First-principles data

crystal, space group, system, theory, remark, result
MnAs2O6, "P-31m, No. 162", -, HSE06, -, magnetization M 0.00 μB per atom
Pd2YSi2, "I4/mmm, No. 139", -, r²SCAN, -, magnetization M 0.00 μB per atom
Nb6SrTlKCl18, "R3, No. 146", -, HSE06, -, calculated direct gap E_g^dir 1.66 eV; bandgap calculated with spin–orbit coupling (SOC) 1.56 eV; density ρ 3.72 g cm⁻³; signed distance to the hull of all other phases (positive above) 0 meV per atom
Ni7CoSi8, "Pm, No. 6", -, r²SCAN, -, density ρ 6.08 g cm⁻³; signed distance to the hull of all other phases (positive above) 3 meV per atom; cohesive energy E_c 5.14 eV/atom; total DOS at the Fermi energy 0.26 per eV per atom
V3O7, "I4/mmm, No. 139", -, r²SCAN, the magnetic order is undecided, magnetization M 0.10 μB per atom
In2AsP, "P-4m2, No. 115", (100) surface plane, r²SCAN+rVV10, -, surface energy γ 0.76 J/m^2
AlCe3, "P6_3/mmc, No. 194", -, r²SCAN, -, B_0 37 GPa
Al3Co7, "C2/m, No. 12", (101) surface plane, RPBE, -, DFT (RPBE) adsorption energy for O* -0.06 eV; DFT (RPBE) adsorption energy for N* -0.41 eV; RPBE adsorption energy of N relative to that of O -0.351 eV
TmPtCuSi2, P4/nmm, -, r²SCAN, 4f levels left out, calculated band gap 0.00 eV
ZnPt2Ni, "P4/mmm, No. 123", -, r²SCAN, -, magnetization M 0.30 μB per atom
AlHo3C3, "Pmma, No. 51", (101) surface plane, r²SCAN+rVV10, perhaps lowered by a distortion, surface energy γ 1.48 J/m^2
CdCu2GeTeS3, "Cm, No. 8", Li atom occupying a Cd lattice site, "the study of a defect (r²SCAN, against HSE06's band edges)", -, "ΔE_f of the defect at midgap under optimal growth conditions for its formation 0.25 eV; ΔH_f of the defect at E_F = E_VBM + E_g/2 on its energetically preferred site, in its most favorable growth limit 0.25 eV"
perovskite-type Rh3ScB, -, -, r²SCAN+rVV10, -, density ρ 8.91 g cm⁻³; signed distance to the hull of all other phases (positive above) -22 meV per atom; cohesive energy E_c 6.39 eV/atom; total DOS at the Fermi energy 0.66 per eV per atom
MgGa, I41/a, (100) surface, the study of adsorption in HSE06+D4 (starting from r²SCAN's structures), -, adsorption energy ΔE_Cl calculated with HSE06+D4 -2.05 eV
Si2BP, "I-42d, No. 122", -, "derived from HSE06, and from the study of doping limits (r²SCAN, against HSE06's band edges)", -, width of the Fermi-level window between the doping limits 1.70 eV
Pt3P2S8, "P-3m1, No. 164", -, r²SCAN, -, shear modulus G 7 GPa; Young's modulus E 18 GPa